Computed values

When Be-substituted rocksalt CaO (4 Be_Ca per 16-f.u. cell) (SG P1, 1 SQS cell, unstressed) is calculated with r2SCAN+rVV10 (remark: not checked against measurements), the mean distance between beryllium and its coordinating neighbours is 1.578 Å, the shortest Be–ligand distance is 1.513 Å, the effective coordination number (ECoN) of Be is 3, the max. Be displacement from ideal site is 1.43 Å, the mean distance between calcium and its coordinating neighbours is 2.356 Å and the shortest Ca–ligand distance is 2.212 Å.